DFT results

With PET-OMat-S (machine-learned potential), we obtain for Rb3AuBr2 (I4/mmm, no. 139) an elastic constant C44 of 3.53 GPa, a Poisson's ratio (Hill average) of 0.272, a longitudinal speed of sound in a polycrystal of 2.132 km/s, a transverse speed of sound in a polycrystal of 1.194 km/s and an elastic Debye temperature of 112.1 K. Calculations on CuRh3 (I4/mmm, no. 139) with HSE06 yield an elastic constant C13 of 185.6 GPa, an elastic constant C33 of 368.8 GPa, an elastic constant C44 of 148.9 GPa, a Poisson's ratio (Hill average) of 0.296, a longitudinal speed of sound in a polycrystal of 5.851 km/s and a transverse speed of sound in a polycrystal of 3.150 km/s. With HSE06, we obtain for CuAgHgGeS3Te (P1) a formation energy of -0.29 eV/atom. With HSE06, we obtain for In3AlAs2Sb2 (Pmm2, no. 25) (+2% uniaxial strain along [010]) a theoretical smallest direct gap of 0.297 eV. With PBEsol, we obtain for Mg4InGaSb2N8 (Pm, no. 6) a bulk modulus of 131 GPa. With r2SCAN, we obtain for RbSbO2 (C2/c) a volume of 21.0 Å³/atom. With HSE06, we obtain for VMoSi2C4 (P3m1) (at 4 GPa) a lowest optical phonon at the zone centre (negative if imaginary) of 78.34 cm⁻¹. Calculations on CsKNaSb (P-3m1, no. 164) with PET-OMat-S (machine-learned potential) yield a volume of 43.5 Å³/atom. Calculations on LaBiAl2O6 (I4mm, no. 107) with r2SCAN+D3(BJ)-ATM yield a theoretical band gap of 3.47 eV. Calculations on NbNi2 (Fd-3m, no. 227) with optB86b-vdW yield a volume of 12.8 Å³/atom. With HSE06, we obtain for Ba2Sr2ZnCd (Amm2, no. 38) a volume of 43.3 Å³/atom. Calculations on Ag3CuCl4 (I-42m, no. 121) (+3.6% biaxial strain in the (100) plane, other dimensions held) with r2SCAN+rVV10 yield a theoretical band gap of 0.62 eV.